Simulation summary

compound  space group  case  functional  remark  result
CH3 adsorbate on Ni(111)  -  -  optB88-vdW//rev-vdW-DF2  the same calculation in rev-vdW-DF2 missed its lab check on binding energies  adsorption Gibbs free energy ΔG_ads(T, p) at T = 200 °C and p = 10 Pa, harmonic approximation -0.85 eV; adsorption Gibbs free energy ΔG_ads(T, p) at T = 300 °C and p = 10 Pa, harmonic approximation -0.61 eV; adsorption Gibbs free energy ΔG_ads(T, p) at T = 400 °C and p = 10 Pa, harmonic approximation -0.36 eV
the gas-phase reaction GaHMe2 → GaHMe + Me  -  -  ωB97M(2)//PBE0-D3(BJ)  not checked against measurements  BDE at 298 K 321.7 kJ/mol
bixbyite indium oxide  -  (C_O–C_O) defect complex, charge +2, C2 symmetry, local vibrational mode: the only one, mainly a stretch of C-C  DFT-r2SCAN  its lab check passed, but had no case like this  ¹²C→¹³C isotope shift of the harmonic frequency with both defect C atoms substituted -73.6 1/cm
amorphous mixed oxide of indium, gallium and zinc in the atomic proportions 4:2:3  -  Zn atom (bonded to 4 O at 1.92 to 2.03 Å), defect-free, melt-quenched sample 2  r2SCAN with semicore states  such values missed their lab check; a learned potential made the glass  ⁶⁷Zn NQCC (C_Q) 17.0 MHz
pseudomorphic Fe on Co(0001)  -  2 monolayers  r2SCAN+rVV10  -  work function (WF) 5.28 eV; minimum first-layer–substrate Co distance 2.48 angstrom; net atomic charge from Bader analysis, per first-layer atom 0.07 e; magnitude of the Hirshfeld spin moment per top-layer atom 2.78 μ_B; top-layer ε_d relative to E_F -1.07 eV
Si (silicon)  No. 227  ordered alloy with Pb substituting for 1 of 16 Si atoms, neutral Si15Pb supercell, space group F-43m, uniaxial tension along [111], all other stress components relaxed  RPBE  -  Cauchy stress at 15% tensile strain 14.8 GPa; Cauchy stress at 17.5% tensile strain 14.6 GPa; Cauchy stress at 20% tensile strain 13.3 GPa
amorphous mixed oxide of indium, gallium and zinc in the atomic proportions 5:1:6  -  O atom (bonded to 2 In and 2 Zn at 1.95 to 2.24 Å), defect-free, melt-quenched sample 3  LAK on r2SCAN geometries  such values missed their lab check; a learned potential made the glass  NQCC C_Q for ¹⁷O -1.07 MHz
aqueous cleavage of the Si-O bond of Si(OSiH3)3-OH (a cluster model of SiO2) by OH⁻  -  microsolvated by 3 extra waters, 1 mol/L etchant, associative route  r2SCAN-D4/SMD//B3LYP-D4  this method missed its lab check  relative Gibbs energy of the pre-reactive complex (25 °C, separated reactants as zero) -25.7 kJ/mol; Gibbs activation energy ΔG‡ of TS1 measured from the separate reactants (2 H transfers with formation of the Si-O bond, 25 °C) 42.1 kJ/mol; ΔG(separated reactants → intermediate adduct) at 25 °C -3.4 kJ/mol; ΔG(separated reactants → TS2) for Si–O bond cleavage with 2 transfers of H at 25 °C 41.5 kJ/mol; free energy of the product complex with respect to the isolated reactants at 25 °C -27.5 kJ/mol
the gas-phase dissociation AlH2Br → AlHBr + H  -  -  B2GP-PLYP-D3(BJ)//ωB97X-D3(BJ)  not checked against measurements  dissociation energy at 0 K 3.44 eV
gas-phase reaction AlH(CH3)I → Al(CH3)I + H  -  -  r2SCAN+rVV10//PBE0-D3(BJ)  not checked against measurements  ΔH_r(T = 298 K) 327.9 kJ/mol
β-Si3N4  P63/m  Au on Si's site, charge -3, Au relaxed off the site  r2SCAN + T-matrix  not checked against measurements; the defect's scattering is probably a little low; a weak resonance can come from the cell's size; this method makes the pure crystal's conductivity far too high  resonant frequency of phonon–defect scattering 1.9 THz
amorphous mixed oxide of indium, gallium and zinc in the atomic proportions 3:1:1  -  O atom (neighbours In at 2.02 Å (which has 5 O), In at 2.06 Å (6 O), In at 2.09 Å (6 O)), pristine structure from quench run 4, 1 eV line broadening, absolute energy scale set by the measured peak of ZnO  LAK with a full core hole on r2SCAN geometries  not checked against measurements; a learned potential made the glass  O K-edge absorption cross section at the 1st of 4 peaks 0.98 Mb; O K-edge XAS intensity at the top of peak 2 of 4 (as a cross section) 0.48 Mb; O K-edge NEXAFS cross section at the 3rd of 4 maxima 0.58 Mb; absolute height of the 4th of 4 oxygen K-edge XAS peaks 0.45 Mb
reaction 1/2 IrAl(s) + Al(CH3)3(g) → 1/2 IrAl3(s) + 3/4 C(s) + 9/4 CH4(g)  -  -  rev-vdW-DF2  this method missed its lab check, putting depositions too far uphill  electronic energy change of the reaction, ΔE -1.64 eV; reaction free energy at 200 °C with each gas at 1 bar -1.99 eV; reaction free energy at 300 °C with each gas at 1 bar -2.07 eV; reaction free energy at 400 °C with each gas at 1 bar -2.14 eV
WSi2  I4/mmm  dissolved La, rich limits set by the pure elements or spontaneous vacancies, ignoring other compounds  PBEsol on r2SCAN geometries  the same calculation in r2SCAN missed its lab check; may not be converged with the cell's size; this route is in doubt  W-rich equilibrium activation enthalpy of diffusion via V_Si, with its most stable site as the zero of energy 1.18 eV; activation energy for Si-vacancy-mediated diffusion at equilibrium under Si-rich conditions, referenced to the most stable site 3.01 eV
one adsorbed Rh atom at a B-type step (triangular microfacet) of Rh(111) with an alternating Rh–Mn step edge  -  -  transition-state theory on r2SCAN+rVV10 with PBEsol's prefactor  this method missed its lab check on barriers; the adatom is metastable, as it's lower once it enters or rearranges the surface; the added element's arrangement is assumed  per-path rate constant for interlayer hopping down the step at 25 °C 1.8e-05 s⁻¹; per-path rate constant for interlayer hopping down the step at 100 °C 0.049 s⁻¹; per-path rate constant for interlayer hopping down the step at 250 °C 400 s⁻¹; per-path rate constant for interlayer hopping down the step at 400 °C 59000 s⁻¹
substitutional Ti at the Si site 2.5 Å below the Ni/Si-terminated NiSi(111) surface  -  indices refer to a cell with b < a < c  BEEF-vdW on rescaled rev-vdW-DF2 geometries  the same calculation in rev-vdW-DF2 missed its lab check on pure metals  substitution energy E_sub (Ti on the Si site, elemental solid reference states) 0.22 eV; energy of segregation from the corresponding site 4.9 Å deep to this site (negative if favorable) -0.25 eV
a-HfO2 slab with 6.7 surface OH per nm²  -  reaction O-H* + Hf(MeCp)2Me(OMe) → O-Hf(MeCp)2(OMe)* + CH4 (Hf(MeCp)2Me(OMe) = methoxo(methyl)bis(methylcyclopentadienyl)hafnium) at a full inhibitor layer of butanethiol (bound by BuSH + OH* → C4H9S* + H2O; 3.3 per nm²), less one molecule per cell,, cell footprint 1.19 nm², gas pressure set to 10 Pa  transition-state theory on rev-vdW-DF2//r2SCAN+rVV10  not checked against measurements; one patch of a glass that a learned potential made; with estimated vibrations  log10 of net reaction events per site per second at 150 °C, disregarding competing reactions -3.3; log10 of net reaction events per site per second at 250 °C, disregarding competing reactions -3.7; log10 of net reaction events per site per second at 350 °C, disregarding competing reactions -4.0
P located at the Σ7 (0001) twist grain boundary of hcp Ru  -  Ru-site substitution at the loosest site, GB area per solute 1.33 nm²  DFT-r2SCAN  this method missed its lab check  impurity segregation energy with respect to the substitutional position in bulk Ru (negative = attractive) -1.13 eV
interstitial O in amorphous In-Ga-Zn oxide (In:Ga:Zn = 2:1:2)  -  at a site where it rests at charge 0 as a peroxide ion, with O bonded to Ga at 1.93 Å, In at 2.32 Å, In at 2.50 Å, and O bonded to Ga at 1.99 Å, Zn at 2.05 Å  DFT-HSE06  a learned potential made the glass; not checked against measurements, and a related check on crystals missed; a single hole may be bound too weakly; one site in one model; includes a lasting rearrangement of the glass  (0/-1) acceptor level below the conduction band 0.26 eV; (-1/-2) double acceptor level below the conduction band 1.10 eV; (0/-1) acceptor level above the valence band 2.00 eV; (-1/-2) double acceptor level above the valence band 1.15 eV
bare cubic TaN(100), distorted  -  intact adsorbed HCOOH, coverage 0.65 per nm²  r2SCAN on r2SCAN+rVV10 geometries  the thin slab distorts; the surface is metastable, as it has a lower form; at best metastable, as a reacted form is lower  work function (WF) of the surface with the adsorbed species 3.28 eV
gas-phase dissociation GaF3(NCMe) → GaF2(NCMe) + F  -  NCMe: acetonitrile  PBE0-D3(BJ)//ωB97X-D3(BJ)  not checked against measurements  dissociation energy at 0 K 5.46 eV
gas-phase ion-pair formation e⁻ + Pt(MeCp)Me → Pt(MeCp)⁺ + CH3⁻ + e⁻  -  -  r2SCAN-D4//ωB97X-D3(BJ)  not checked against measurements; a ground state's spin is unsure  thermodynamic energy threshold E_thr at 0 K 9.75 eV
atomically adsorbed chlorine on bare β-Mo2N(001)  -  adsorbate loading of 0.69 per nm²  rev-vdW-DF2  the same calculation in r2SCAN+rVV10 missed its lab check; the surface is metastable, as it has a lower form; a bond of the surface opens  adsorption energy, defined as E(adsorbate/surface) − E(surface) − E(free adsorbate) -4.18 eV; energy of adsorption from half an isolated Cl2 molecule -2.76 eV
hydroxylated (1-102) surface of α-Al2O3 with OH coverages of 4.1 nm⁻² (terminal) and 4.1 nm⁻² (bridging)  -  surface Al atom (bonded to 5 O; 1.8 Å below the surface's top heavy atom; one of 5 alike)  HSE06 ΔSCF on r2SCAN+rVV10 geometries  its calibration, in a metal, may not carry over  Al 2p3/2 ionization potential (IP, relative to vacuum, aligned to one experimental line) 79.41 eV
gaseous Ni(NMe2)2  -  name: bis(dimethylamido)nickel  B2GP-PLYP-D3(BJ)//ωB97X-D3(BJ)  not checked against measurements; a ground state's spin is unsure  vertical ionization potential 6.29 eV; adiabatic IE 6.21 eV; E(neutral) − E(anion) with both at the neutral equilibrium geometry 1.75 eV; EA_adiab 1.88 eV
the gas-phase dissociative electron attachment e⁻ + GaCl2(PH3) → GaCl(PH3) + Cl⁻  -  -  r2SCAN-D4//ωB97X-D3(BJ)  not checked against measurements  thermodynamic energy threshold E_thr at 0 K -0.97 eV
gaseous BCl2  -  name: boron dichloride  binary-encounter-Bethe (BEB) theory on Hartree-Fock orbitals with an ωB97M-V threshold  not checked against measurements  total electron impact ionisation cross-section at 10 eV 0.140 Å²; total electron impact ionisation cross-section at 12 eV 0.346 Å²; total electron impact ionisation cross-section at 15 eV 0.989 Å²; total electron impact ionisation cross-section at 20 eV 2.85 Å²; total electron impact ionisation cross-section at 30 eV 5.45 Å²; total electron impact ionisation cross-section at 50 eV 7.50 Å²
amorphous In-Ga oxide (In:Ga = 3:1)  -  O atom (bonded to 1 In and 2 Ga at 1.86 to 2.14 Å), defect-free, quenched sample 2  LAK on r2SCAN geometries  such values missed their lab check; a learned potential made the glass  NQCC C_Q for ¹⁷O 6.06 MHz
Cu(acac)2 adsorbed on Al-terminated θ-CuAl2(001) precovered with 21.9 Cu per nm²  -  1.83 nm² cell, acac: acetylacetonate  r2SCAN+rVV10//rev-vdW-DF2  the same calculation in rev-vdW-DF2 missed its lab check on clean surfaces; the surface itself rearranges; the layer rearranges into a lower form than its reference; an adsorbed state may be short-lived; it may split as it lands; a bond is so stretched that an adsorbate may be little more than its pieces; the layer is metastable  change in adsorption energy relative to the clean surface (positive = weaker binding) 0.22 eV
underdense amorphous InGaZnO4 of density 5.24 g/cm³  -  O atom (bonded to 1 Ga and 2 Zn; 3.43 Å from the defect) at interstitial H (charge -1; as a hydroxyl; nearest metals Ga at 2.5 Å, Zn at 2.5 Å, In at 2.7 Å, Zn at 3.0 Å and In at 3.1 Å)  DFT-r2SCAN  not checked against measurements; a learned potential made the glass; it may ionize in a larger cell; metals trap two of the electrons, and in HSE06 such forms are almost never as stable as charge +1; includes a lasting rearrangement of the glass; without the cell's charged background, about 0.2 eV higher per unit of positive charge; with the core hole its sign may differ  O 1s XPS binding energy shift (initial-state approximation) referenced to the mean of all O sites in the defect-free film -0.24 eV; ΔE_B(O 1s, initial state) with respect to the same site in the defect-free cell -0.09 eV
indium gallium oxide (amorphous, 2 In per 1 Ga)  -  H atom (of a hydroxyl; nearest O at 0.980 and 2.24 Å; its O has In at 2.19 Å (which has 6 O), In at 2.23 Å (6 O), In at 2.40 Å (5 O)) at interstitial H (charge +1; as a hydroxyl; nearest metals In at 2.6 Å, In at 2.6 Å, In at 2.9 Å, In at 3.2 Å and Ga at 3.4 Å)  DFT-r2SCAN  such values missed their lab check, which had only other elements; a learned potential made the glass  C_Q(²H) 0.259 MHz; electric field gradient asymmetry parameter 0.04
the gas-phase dissociative electron attachment e⁻ + AlH2(NH2) → AlH2⁻ + NH2  -  -  CCSD(T)//ωB97X-D3(BJ)  not checked against measurements  thermodynamic energy threshold E_thr at 0 K 3.56 eV